[rev-vdW-DF2 on r2SCAN+rVV10 geometries] amorphous GeSe2 network, one NH3 molecule (remark: not checked against measurements; a learned potential made the glass; in some cells a lower path may be missing, or the top is approximate, as no saddle converged, or one of the path's saddles is unconfirmed, so the barrier may be too low): gas permeation barrier, taken as the maximum insertion energy along the easiest path through the glass with respect to the free gas (median of 5 supercells) = 0.22 eV
[PBE0-D3(BJ) on r2SCAN+rVV10 geometries] SiO2 in a low-density amorphous state, one NO molecule (remark: not checked against measurements; the glass is a bond-switching model; the search can miss sites where the gas takes an electron or reacts; in some cells what the saddle joins is unconfirmed, or the top is approximate, as no saddle converged): gas permeation barrier, taken as the maximum insertion energy along the easiest path through the glass with respect to the free gas (median of 5 supercells) = -0.15 eV, overall diffusion barrier along the optimal minimum-energy path (MEP) through the glass, referenced to the lowest-energy site (5-cell median) = 0.12 eV